Computed values

With r2SCAN+rVV10, we obtain for the reaction O-H* + O-SiH2(NHtBu)* → (O)2SiH2* + tBuNH2 (later ligand exchange; following O-H* + SiH2(NHtBu)2 → O-SiH2(NHtBu)* + tBuNH2; the grafted Si is bonded to one O of the surface) on amorphous SiO2 surface with an OH density of 4.1 nm⁻² (1.45 nm² cell) (remark: one patch of a glass that a learned potential made) a Bader partial charge of the reacting oxygen atom at the transition state of -1.57 e, a Bader partial charge of the reacting hydrogen atom at the transition state of 0.52 e, a Bader partial charge of the reacting silicon atom at the transition state of 3.02 e and a Bader partial charge of the reacting nitrogen atom at the transition state of -1.40 e.